[r2SCAN] BaMg3Zn in P63/mmc, hexagonal: mean Bader basin volume (Ba) = 32.3 Å³, mean Bader basin volume (Mg) = 21.3 Å³, mean Bader basin volume (Zn) = 42.9 Å³
[r2SCAN] Pd9AuTe2 in P4/mmm, tetragonal: mean Bader basin volume (Pd) = 15.6 Å³, mean Bader basin volume (Au) = 17.8 Å³, mean Bader basin volume (Te) = 18.6 Å³
[r2SCAN] Sc2RhSi2 in C2/m, monoclinic: mean Bader basin volume (Sc) = 11.4 Å³, mean Bader basin volume (Rh) = 21.2 Å³, mean Bader basin volume (Si) = 20.5 Å³
[r2SCAN] Sr4Pt in Pm-3m, cubic: mean Bader basin volume (Sr) = 41.3 Å³, mean Bader basin volume (Pt) = 57.0 Å³
[r2SCAN] gallium metaphosphate (GaP3O9) in Cc, monoclinic: mean Bader basin volume (Ga) = 6.6 Å³, mean Bader basin volume (P) = 2.8 Å³, mean Bader basin volume (O) = 15.5 Å³
[r²SCAN+rVV10] Tl2CaUTe4 in P2/m, monoclinic: mean Bader basin volume (Tl) = 32.3 Å³, mean Bader basin volume (Ca) = 14.8 Å³, mean Bader basin volume (U) = 23.3 Å³, mean Bader basin volume (Te) = 44.1 Å³
[r²SCAN+rVV10] Rb2AgAlSb2 in Ibam, orthorhombic: mean Bader basin volume (Rb) = 30.3 Å³, mean Bader basin volume (Ag) = 23.5 Å³, mean Bader basin volume (Al) = 10.6 Å³, mean Bader basin volume (Sb) = 46.6 Å³
[r2SCAN] Ca3Fe2Cu2As4 in P2/c, monoclinic: mean Bader basin volume (Ca) = 13.7 Å³, mean Bader basin volume (Fe) = 14.4 Å³, mean Bader basin volume (Cu) = 16.9 Å³, mean Bader basin volume (As) = 28.6 Å³
[r2SCAN] Pd4Cu3Bi in P4/mmm: mean Bader basin volume (Pd) = 16.3 Å³, mean Bader basin volume (Cu) = 11.6 Å³, mean Bader basin volume (Bi) = 18.7 Å³
[r²SCAN+rVV10] C38H30N2O2 in P-1: mean Bader basin volume (C) = 10.7 Å³, mean Bader basin volume (H) = 6.2 Å³, mean Bader basin volume (O) = 14.6 Å³, mean Bader basin volume (N) = 13.0 Å³
[r2SCAN] MnAu12Al6 in R-3, rhombohedral: mean Bader basin volume (Mn) = 11.8 Å³, mean Bader basin volume (Au) = 23.5 Å³, mean Bader basin volume (Al) = 6.8 Å³
[r²SCAN+rVV10] Tl2Ag2ThS4 in C2/m, monoclinic: mean Bader basin volume (Tl) = 29.6 Å³, mean Bader basin volume (Ag) = 18.4 Å³, mean Bader basin volume (Th) = 20.4 Å³, mean Bader basin volume (S) = 26.5 Å³